Computed values

formula & functional & electronic permittivity by r2SCAN \\
\hline
PbFCl-type PbIF & r2SCAN & 5.14 \\